According to DFT (r2SCAN), Rb2SrSn2Se4 (space group C2/m) has an average distance from Sn to its 3 nearest neighbors of 2.741 Å.